Simulation summary

ZrNbWN₅ [C2/m] by r2SCAN meta-GGA → calculated smallest direct gap 1.32 eV
manganese dioxide [I4/m] by r2SCAN+U → shear modulus 51 GPa, Young's modulus 136 GPa
MgCoSb₆ [P1̄] by r2SCAN+rVV10 → mean atomic volume 26.3 Å^3/atom
Sr₄CaTi₄VN₁₀ [P2₁/m] by r2SCAN meta-GGA → E_form -1.54 eV atom⁻¹
GdCo [I4₁/amd] by r2SCAN meta-GGA → E_form -0.05 eV atom⁻¹
ZnGa₂SiAs₄ [I4̄2m], light: sun, lifetime: 1, gap: HSE06, bands: semilocal by a photovoltaic cell's simulation (drift-diffusion, with HSE06's gap and AMSET on r2SCAN's bands) → η_cell under solar irradiation 17.8 %, open-circuit voltage (VOC) in sunlight 0.94 V, Isc per watt of incident sunlight 233 mA/W, FF (solar illumination) 81 %
Ti₂Ga₂N [P6̄m2] by r2SCAN meta-GGA → E_form -1.01 eV atom⁻¹
NiPd₂Au [P4/mmm] by DFT (PBEsol) → mean atomic volume 14.2 Å^3/atom
Y2NiSnSe6 [P21/c] by r2SCAN+rVV10 → E_form -1.23 eV atom⁻¹
Y₂CoSnO₆ [P2₁/c] by HSE06+D3 → calculated smallest direct gap 3.71 eV, density 6.41 g/cm^3
Ba₅Mn₂Cu₂Al₂As₆Te₂ [I4̄m2] by r2SCAN meta-GGA → density 5.74 g/cm^3, formation energy with respect to competing phases 46 meV atom⁻¹, E_coh per atom 3.90 eV atom⁻¹
YIn3O6 [P21/m] by r2SCAN meta-GGA → E_form -2.31 eV atom⁻¹
Ti₂ON₂ [Ibca], (111) facet by r2SCAN meta-GGA → E_vac − E_VBM 5.97 eV
beryllium silicon nitride [Pmc2₁] by r2SCAN meta-GGA → shear modulus 189 GPa, Young's modulus 450 GPa
MgFe₄V₂O₁₂ [Cm] by r2SCAN+U → net magnetization 0.00 μB per atom
Y₈MnFe₃Sc₃AlO₂₄ [Cc] by r2SCAN meta-GGA → net magnetization 0.00 μB per atom
HgCd₂O₃ [R3̄m], (101̄1) facet by r2SCAN meta-GGA → surface energy σ 0.74 J m⁻²
YCu5O4 [P2/c] by r2SCAN meta-GGA → density 5.82 g/cm^3, formation energy with respect to competing phases 48 meV atom⁻¹, E_coh per atom 4.80 eV atom⁻¹
Ba₈Mn₄Ta₂Sb₂O₂₃ [I4̄m2] by r2SCAN meta-GGA → max. atomic moment 3.78 Bohr magnetons, μ0M 0.00 T, absolute value of the spin polarization at EF 0.00 %, energy of the lowest non-ferromagnetic order relative to the ferromagnetic state -6.5 meV per magnetic atom
Sc₄₆Ta₁₅Al₄₇ [Fm3̄m] by r2SCAN meta-GGA (remark: the magnetic order is undecided) → net magnetization 0.02 μB per atom
Y₂Rh₃AuCd₂ [P4̄m2], (113) facet by r2SCAN+rVV10 → surface energy σ 1.50 J m⁻²
V3Fe2C2 [I4/mmm] by DFT (PBEsol) (remark: the magnetic order is undecided) → net magnetization 0.00 μB per atom
Ta₂NbMn₃ [P3̄m1] by r2SCAN meta-GGA → mean atomic volume 14.2 Å^3/atom
Cr(OH)Cl₂ [C2/c] by r2SCAN+U → density 2.74 g/cm^3